{"compound": "amorphous SiO2 of ordinary density, built by bond switching", "system": "one NH3 molecule", "method": "transition-state theory on PBE0-D3(BJ) on r2SCAN+rVV10 geometries", "remark": "not checked against measurements; the glass is a bond-switching model; may hold only below about 10^1 Pa; uncertain by an order of magnitude or more; a real film may be far more permeable; in some cells a lower path may be missing", "log10 of the permeation coefficient in mol/(m·s·Pa) (low-pressure limit, 25 °C, median of 5 cells)": -24.8}